DFT results

low-density a-InGaZnO₄ model with ρ = 5.24 g·cm⁻³, O atom (bonded to 1 In, 1 Ga and 1 Zn; 3.65 Å from the defect) at interstitial H (charge +1; as a hydroxyl; nearest metals In at 2.6 Å, In at 2.7 Å, In at 2.7 Å, Zn at 2.7 Å and Zn at 3.6 Å) by r²SCAN (remark: such values missed their lab check; a learned potential made the glass) → ¹⁷O C_Q 4.97 MHz, electric field gradient asymmetry parameter 0.51
amorphous Al2O3 with 7.2 OH per nm², carrying the product of O-H* + Ru(tmm)(CO)3 → O-Ru(CO)3(tmm·H)*, H2 adsorbed, 1.11 nm² cell by transition-state theory on ωB97M-V//r²SCAN+rVV10 (remark: not checked against measurements; one patch of a glass that a learned potential made; the precursor's own reaction is doubtful; the slab has a lower form) → Arrhenius activation energy of molecular desorption at 250 °C 0.03 eV, log10 of the first-order rate constant for molecular desorption in s⁻¹ at 150 °C 12.6, log10 of the first-order rate constant for molecular desorption in s⁻¹ at 250 °C 12.7, log10 of the first-order rate constant for molecular desorption in s⁻¹ at 350 °C 12.8, log10 of the first-order rate constant for molecular desorption in s⁻¹ at 450 °C 12.8
MoO₂Br₂* dissociation to MoOBr₂* + O* on H/Mo(110) with 10.7 H atoms/nm², cell cross-section 1.12 nm^2 by harmonic transition-state theory on RPBE//rev-vdW-DF2 (remark: it may split as it lands; the layer rearranges into a higher form than its reference, and a lower one may exist; may be too fast, as any rise to the separated fragments isn't counted) → log10 k_fwd (s⁻¹) at 200 °C 7.6, log10 k_fwd (s⁻¹) at 300 °C 8.5, log10 k_fwd (s⁻¹) at 400 °C 9.2
gas-phase dissociation InMe2(OMe) → InMe(OMe) + CH3 by ωB97M-V//ωB97X-D3(BJ) (remark: not checked against measurements) → bond dissociation energy at 0 K 2.67 eV
otherwise H-passivated 4H-SiC(0001̄) surface with bilayer-high steps, reaction CH3* + H* → CH4(g) (recombinative desorption) at an atom of a step's edge and the lower terrace's nearest (Si-CH3 and C-H), periodic surface cell, 2.62 nm² by rev-vdW-DF2//r²SCAN+rVV10 (remark: not checked against measurements; a state with two lone dangling bonds may have a lower, spin-polarized form) → E_rxn to fully separated products 3.13 eV, ΔE(ads. products), pre-desorption reaction energy 2.88 eV, E_des (product) 0.25 eV
H₂O adsorption on Si(100)-2×1 with a single F on each atom of every dimer, adsorbed as the whole molecule, 0.85 per square nanometre by CCSD(T)-corrected RPA+rSE//r²SCAN+rVV10 (remark: not checked against measurements) → E_ads (negative for stable adsorption) -0.53 eV
extra O atom at the dangling bond of a Si atom bound to three C atoms near the interface of SiO₂ on the (0001) and (000-1) faces of 4H-SiC, 0.8 Å from the SiO₂/4H-SiC(0001) Si-face interface (interface 1), on the 4H-SiC side by HSE06 (remark: one site in one model; the site was built around H, so may be tight; a lower structure may be missing; the passivant also bonds to other atoms; the defect moves or rebonds away from this site; not checked against measurements) → energy gain on capture of a free O atom (positive if bound) without change of the charge state +1 3.40 eV, O binding energy E_B w.r.t. the free atom in the p-type limit (E_F at the VBM of 4H-SiC, positive means bound) 3.40 eV
Se–Zr pair (neutral atoms, isolated), lowest state found, a positive value means Zr is the positive end of the dipole by scalar-relativistic r²SCAN → dipole at 1.3 Å internuclear separation -1.40 D, dipole at 1.4 Å internuclear separation -0.34 D, dipole at 1.5 Å internuclear separation 0.79 D, dipole at 1.6 Å internuclear separation 1.64 D, dipole at 1.8 Å internuclear separation 2.94 D, dipole at 2 Å internuclear separation 3.97 D
amorphous indium gallium oxide with an atomic In:Ga ratio of 3:1, Ga atom (bonded to 4 O; to 5 O without the defect; 3.23 Å from the defect) at an O vacancy (charge 0; the missing O was bonded to 4 In; nearest metals In at 1.9 Å, In at 2.1 Å, In at 2.3 Å, In at 3.0 Å and Ga at 3.2 Å) by LAK on r²SCAN geometries (remark: such values missed their lab check; a learned potential made the glass; it may ionize in a larger cell; the sign means little, as η is near 1) → ⁷¹Ga quadrupole coupling C_Q (eQV_zz/h) 13.7 MHz
the reaction Rh(CH2CHCHCH2)(Cp)* + O* → Rh(Cp)* + CH2CHCHCH2O* on Rh(211) by harmonic transition-state theory on optB88-vdW//rev-vdW-DF2 (remark: the same calculation in rev-vdW-DF2 missed its lab check on barriers; the path may rise further; a much lower path may exist; only an estimate, as no saddle converged) → log10 k_fwd (s⁻¹ per site, unit coverages) at 200 °C -6.1, log10 k_fwd (s⁻¹ per site, unit coverages) at 300 °C -2.9, log10 k_fwd (s⁻¹ per site, unit coverages) at 400 °C -0.6, log10 k_b (s⁻¹ per site, unit coverages) at 300 °C -6.5
dried a-SiO₂ slab with a free OH coverage of 1.4 nm⁻² and strained Si exposed at the surface, Si atom (in C4H13N2Si; bonded to H and 2 N, and to O of the surface) of reacted SiH(NMe2)3 (split into C4H13N2Si (on O) and C2H6N (on Si)), adsorbed at a surface density of 0.69 × 10¹⁴ per cm² by HSE06 ΔSCF on r²SCAN+rVV10 geometries (remark: not checked against measurements; one small patch, and a learned potential made the glass; the surface is metastable, as it has a lower form; other products may be lower) → core-level Si 2p3/2 binding-energy shift (relative to Si bonded to H and 3 N in gaseous SiH(NMe2)3) 0.97 eV
3-atom Rh cluster on bare Si0.5Ge0.5(100), with buckled dimers (p(2×2)), lowest-energy motif found, surface reactions not excluded by r²SCAN+rVV10 (remark: may include a change of the surface itself; an atom lies within the surface; it reacts with the surface, and a lower structure may well be missing) → minimum intra-cluster Rh-Rh bond length 3.04 Å, shortest distance to a surface Si atom 2.27 Å, Σq_Bader over the cluster atoms -2.90 e, cluster-projected net spin moment, Hirshfeld scheme 0.0 μB, E_adh, frozen free-cluster reference (positive = bound) 15.15 eV
single Sc atom on freestanding pristine monolayer 1H-TaS₂ by rev-vdW-DF2 (remark: the same calculation in r2SCAN+rVV10 missed its lab check) → −ΔE_ads at the most stable site, relative to the free atom 6.40 eV, transition-state energy for penetration relative to the free atom -2.08 eV, most favourable site energy per Sc atom relative to bulk Sc -2.28 eV, energy at the through-sheet saddle point with respect to bulk scandium 2.04 eV
β-Ga2O3 in C2/m, N on O's site, charge 0, spin 1/2, on the O site with 3 Ga at a mean 1.87 Å, about Cs symmetry, nucleus: Ga with 5 O at 1.95 to 2.11 Å and 1 N at 1.96 Å, 1.96 Å from the atom with the most spin by DD-PBE0 on HSE06 geometries (remark: the isotropic part lacks core polarization) → gallium-69 contact hyperfine constant -111 MHz, anisotropic part (A∥ − a_iso)/2 of the ⁶⁹Ga hyperfine interaction 2.02 MHz
monoclinic HfO₂ in #14, nearest-neighbor Hᵢ–Y_Hf pair, C1 geometry, q = 0 by r²SCAN → H-O bond distance at the defect site 0.976 Å, d(H···O) from the defect H to the closest acceptor it faces 1.901 Å, total spin magnetic moment 0 μB
gas-phase dissociation TiCl4(NCMe)⁻ (in loosely held pieces) → TiCl3(NCMe)⁻ + Cl, NCMe: acetonitrile by ωB97M-V//ωB97X-D3(BJ) (remark: not checked against measurements) → reaction energy for dissociation at 0 K 4.51 eV
antiparallel bilayer of CdI2-type PbCl2 on InSe midway between AbbA BaC and AbbA CbA stacking, stacking notation starts at the bottom, capitals mark anions, common in-plane lattice imposed on the layers by r²SCAN+rVV10 (remark: not checked against measurements) → ΔE vs. AbbA BaC stacking 20.43 meV per unit cell, interlayer gap Δz between the interfacial atomic planes 3.153 Å, electrostatic potential jump from the vacuum below to the vacuum above 55.8 mV
gas-phase dissociative electron attachment e⁻ + Co(NMe2)2 → Co(NMe2) + NMe2⁻ by ωB97M-V//ωB97X-D3(BJ) (remark: not checked against measurements; a ground state's spin is unsure; spin-contaminated) → 0 K thermochemical threshold energy 2.39 eV
gaseous BMe3(NH3)⁺, doublet, cation of: amminetrimethylboron by ωB97X-D3(BJ) → zero point energy (ZPE) 4.166 eV
bare (0001) face of ruthenium, reaction Ru(tmm)(CO)3 → C7H5O3Ru* + H* (by C-H scission; Ru(tmm)(CO)3 = tricarbonyl(trimethylenemethane)ruthenium) at a full inhibitor layer of hexanethiol (bound by HexSH → C6H13S* + ½ H2; 5.7 per nm²), less one molecule per cell,, simulation cell cross-section 1.57 nm² by r²SCAN+rVV10 → reacting C-H distance at the transition state 1.59 Å, reacting H-Ru distance at the transition state 1.65 Å, reacting C-Ru distance at the transition state 2.09 Å
reaction Mo((CH3)3CN)2(N(CH3)2)2(NH3)* → Mo((CH3)3CN)2(N(CH3)2)2* + NH3* on Mo/N-terminated β-Mo2N(001) by harmonic transition-state theory on optB88-vdW//rev-vdW-DF2 (remark: the same calculation in rev-vdW-DF2 missed its lab check on barriers; the program warned about an electronic state) → log10 k_fwd (s⁻¹) at 200 °C 9.9, log10 k_fwd (s⁻¹) at 300 °C 10.7, log10 k_fwd (s⁻¹) at 400 °C 11.3, log10 k_b (s⁻¹ per site, unit coverages) at 300 °C 0.6
ligand redistribution RhCl(CO)₂(g) + AlH(CH₃)₂(g) → RhH(CO)₂(g) + Al(CH₃)₂Cl(g) by transition-state theory with Eckart tunneling on PBE0-D3(BJ)//ωB97X-D3(BJ) (remark: not checked against measurements; in ωB97M-V at 300 °C it's limited by collisions, so only an upper bound; overstated, as the saddle lies below the reactants; the pair may be trapped as a complex) → log₁₀[k_∞(100 °C)/(cm³ molec⁻¹ s⁻¹)] -9.5, log₁₀[k_∞(200 °C)/(cm³ molec⁻¹ s⁻¹)] -9.4, log₁₀[k_∞(300 °C)/(cm³ molec⁻¹ s⁻¹)] -9.4, log₁₀[k_∞(400 °C)/(cm³ molec⁻¹ s⁻¹)] -9.4
an O vacancy in amorphous In-Ga-Zn oxide (In:Ga:Zn = 10:1:1), mean over 8 sites with 3 In around the O site, Fermi level at the conduction band minimum, against ½O2 by HSE06 (remark: a learned potential made the glass; not checked against measurements; some of its traps are shallow in r2SCAN, and may ionise in a larger cell) → charged-state formation energy (q = 0) 3.14 eV
Ni_Rh in RhAl(110) (Al/Rh-terminated, site depth 4.3 Å) by BEEF-vdW on rescaled rev-vdW-DF2 geometries (remark: the same calculation in rev-vdW-DF2 missed its lab check on pure metals) → E_sub (Ni replacing Rh, vs. solid Rh and FM solid Ni) 1.10 eV
rutile GeO₂ in #136, In_Ge center, in the q = -1 charge state by HSE06 → on-site force constant of In along the softest direction 17.8 eV/Å², on-site force constant of In along the intermediate principal axis 24.9 eV/Å², In self-force constant along the stiffest principal axis 36.9 eV/Å²
pristine RuAl (110) facet, surface Ru atom (bonded to 6 Al and 4 Ru, and to O of the adsorbate; level with the adsorbate-free surface's top heavy atom) beside intact adsorbed CF3COOH, adsorbed at a surface density of 1.00 × 10¹⁴ per cm² by PBEsol ΔSCF on r²SCAN+rVV10 geometries (remark: its lab check passed, but had no case like this) → E_B(Ru 3d5/2) − E_B(substrate Ru 3d5/2) 0.00 eV
the gas-phase dissociative electron attachment e⁻ + SiHEt3 → SiHEt2 + C2H5⁻ by PBE0-D3(BJ)//ωB97X-D3(BJ) (remark: not checked against measurements) → 0 K thermochemical threshold energy 3.92 eV
Na and Ga co-doped wurtzite ZnO (8.33% and 8.33% of cation sites, respectively), 0 GPa, Zn₄₀Na₄Ga₄O₄₈ quasirandom supercell, single configuration by HSE06 (remark: not checked against measurements) → lattice parameter a 3.272 Å, unit-cell parameter c 5.243 Å
O vacancy decorated with 2 H atoms near the amorphous Al₂O₃/amorphous InGa₃Zn₂O₈ interface, depth in a-InGa₃Zn₂O₈ = 4.9 Å, relative to interface 1 by HISS (remark: one site in one model; a lower structure may be missing; the passivant doesn't stay bonded at the defect; not checked against measurements) → passivation energy gain relative to 2 free H atoms (positive = bound), for charge +2 both with and without the added atoms 5.31 eV
gas-phase reaction Sr(NEtMe)2 → SrH(NEtMe) + MeN=CHMe by ωB97M(2)//PBE0-D3(BJ) (remark: not checked against measurements) → enthalpy of reaction at 298 K 152.2 kJ/mol
O-vacancy defect near the interface between SiO₂ and Si(001), 0.0 Å into the Si from interface 1, total charge 0, reaction: Si-Si + HF → Si-F + H-Si by r²SCAN + harmonic transition-state theory (remark: one path at one site in one model; an end point may not be fully relaxed; more than one step, with one saddle converged; the path dips below its start; the reactants have a lower arrangement; only H's modes are counted; no tunnelling; not checked against measurements) → forward-rate isotope ratio, H over D, at T = 125 °C 4.0, forward-rate isotope ratio, H over D, at T = 400 °C 2.5
zero-bias MIM junction of FE Hf₀.₅Zr₀.₅O₂(001) (Pca2_1) with Mo(110) on both sides, 8 cation planes thick, ordered alloy, bcc Mo strained to fit the film, abrupt single-domain model, polarization counted from cubic fluorite, with 1/2 N added for each outermost cation at its top interface, polarized toward the top interface, at the interface that the polarization points toward by r²SCAN+rVV10 (remark: not checked against measurements) → areal density of Hf(film)–Mo(electrode) contacts 13.9 per nm², shortest contact distance between film Hf and electrode Mo atoms 2.82 Å, ⟨d⟩ of Hf(film)–Mo(electrode) contacts 3.34 Å, areal density of Zr(film)–Mo(electrode) contacts 15.1 per nm², shortest contact distance between film Zr and electrode Mo atoms 2.90 Å, ⟨d⟩ of Zr(film)–Mo(electrode) contacts 3.39 Å